At the r2SCAN level, a Ga atom (bonded to 5 O; 3.54 Å from the defect) at an O vacancy (charge 0; the missing O was bonded to 3 Ga; nearest metals Ga at 1.5 Å, Ga at 1.6 Å, Ga at 2.4 Å, In at 3.4 Å and Ga at 3.4 Å) in amorphous indium gallium oxide with an atomic In:Ga ratio of 1:1 (remark: not checked against measurements; a learned potential made the glass; with the core hole its sign may differ) shows a Ga 1s binding energy shift without final-state effects, relative to the Ga average in the defect-free film of -0.10 eV and a ΔEB(Ga 1s, initial state) with respect to the same site in the defect-free cell of 0.14 eV.
At the r2SCAN level, a Ga atom (bonded to 4 O; 3.97 Å from the defect) at interstitial H (charge -1; as a hydroxyl; nearest metals Ga at 2.5 Å, Zn at 2.6 Å, Ga at 2.7 Å, Zn at 2.8 Å and Ga at 3.0 Å) in amorphous Ga-Zn oxide (Ga:Zn = 5:1) (remark: not checked against measurements; a learned potential made the glass; metals trap two of the electrons; without the cell's charged background, about 0.2 eV higher per unit of positive charge; with the core hole its sign may differ) shows a Ga 1s binding energy shift without final-state effects, relative to the Ga average in the defect-free film of 0.45 eV and a ΔEB(Ga 1s, initial state) with respect to the same site in the defect-free cell of 0.10 eV.
At the r2SCAN level, a Ga atom (bonded to 4 O; to 5 O without the defect; 2.70 Å from the defect) at interstitial H (charge +1; as a hydroxyl; nearest metals Zn at 2.3 Å, Zn at 2.6 Å, In at 2.7 Å, Ga at 2.7 Å and Zn at 2.7 Å) in amorphous InGaZnO4 quenched at 270 K/ps (remark: not checked against measurements; a learned potential made the glass; without the cell's charged background, about 0.2 eV higher per unit of positive charge; with the core hole its sign may differ) shows a Ga 1s binding energy shift without final-state effects, relative to the Ga average in the defect-free film of -0.25 eV and a ΔEB(Ga 1s, initial state) with respect to the same site in the defect-free cell of 0.09 eV.
At the r2SCAN level, a Ga atom (neighbours O at 1.89, 1.91, 1.99 and 2.06 Å; H at 1.58 Å; nearest metal In at 2.99 Å; 1.58 Å from the defect) at an O vacancy holding one H (charge -1; as H on metal; the missing O was bonded to 2 Ga; nearest metals Ga at 1.9 Å, Ga at 2.3 Å, Zn at 2.6 Å, Ga at 2.9 Å and Zn at 3.0 Å) in a-InGaZnO (In:Ga:Zn = 1:4:1) (remark: not checked against measurements; a learned potential made the glass; metals trap two of the electrons, and in HSE06 such forms are almost never as stable as charge +1; without the cell's charged background, about 0.2 eV higher per unit of positive charge; with the core hole its sign may differ) shows a Ga 1s binding energy shift without final-state effects, relative to the Ga average in the defect-free film of 0.06 eV and a ΔEB(Ga 1s, initial state) with respect to the same site in the defect-free cell of 0.19 eV.
According to r2SCAN, a Ga atom (bonded to 4 O; 3.93 Å from the defect) at an O vacancy holding one H (charge -1; as H on metal; the missing O was bonded to 2 Ga and 2 Zn; nearest metals Ga at 1.8 Å, Zn at 2.2 Å, Ga at 2.4 Å, Zn at 3.3 Å and Ga at 3.6 Å) in a-InGaZnO (In:Ga:Zn = 1:3:2) (remark: not checked against measurements; a learned potential made the glass; metals trap two of the electrons, and in HSE06 such forms are almost never as stable as charge +1; without the cell's charged background, about 0.2 eV higher per unit of positive charge; with the core hole its sign may differ) has a Ga 1s binding energy shift without final-state effects, relative to the Ga average in the defect-free film of 0.13 eV and a ΔEB(Ga 1s, initial state) with respect to the same site in the defect-free cell of 0.03 eV.
At the r2SCAN level, a Ga atom (bonded to 4 O; 3.62 Å from the defect) at interstitial H (charge -1; as a hydroxyl; nearest metals Zn at 2.4 Å, Zn at 2.5 Å, Ga at 2.6 Å, Zn at 2.7 Å and Ga at 3.2 Å) in amorphous gallium zinc oxide with an atomic Ga:Zn ratio of 1:2 (remark: not checked against measurements; a learned potential made the glass; the structure isn't a minimum in HSE06; metals trap two of the electrons, and in HSE06 such forms are almost never as stable as charge +1; includes a lasting rearrangement of the glass; without the cell's charged background, about 0.2 eV higher per unit of positive charge; with the core hole its sign may differ) shows a Ga 1s binding energy shift without final-state effects, relative to the Ga average in the defect-free film of -0.40 eV and a ΔEB(Ga 1s, initial state) with respect to the same site in the defect-free cell of 0.21 eV.
At the r2SCAN level, a Ga atom (bonded to 5 O; 3.21 Å from the defect) at an O vacancy holding two H (charge 0; as two H on metals; the missing O was bonded to 1 In and 2 Ga; nearest metals Ga at 1.8 Å, In at 2.2 Å, Ga at 2.4 Å, Ga at 3.4 Å and Ga at 3.8 Å) in a-InGaZnO (In:Ga:Zn = 2:3:1) (remark: not checked against measurements; a learned potential made the glass; with the core hole its sign may differ) shows a Ga 1s binding energy shift without final-state effects, relative to the Ga average in the defect-free film of 0.57 eV and a ΔEB(Ga 1s, initial state) with respect to the same site in the defect-free cell of 0.07 eV.
According to r2SCAN, a Ga atom (bonded to 4 O; 2.63 Å from the defect) at interstitial H (charge -1; as a hydroxyl; nearest metals Zn at 2.3 Å, Zn at 2.4 Å, Ga at 2.6 Å, Zn at 2.9 Å and Ga at 2.9 Å) in amorphous gallium zinc oxide with an atomic Ga:Zn ratio of 1:1 (remark: not checked against measurements; a learned potential made the glass; metals trap two of the electrons; includes a lasting rearrangement of the glass; without the cell's charged background, about 0.2 eV higher per unit of positive charge; with the core hole its sign may differ) has a Ga 1s binding energy shift without final-state effects, relative to the Ga average in the defect-free film of -0.35 eV and a ΔEB(Ga 1s, initial state) with respect to the same site in the defect-free cell of -0.47 eV.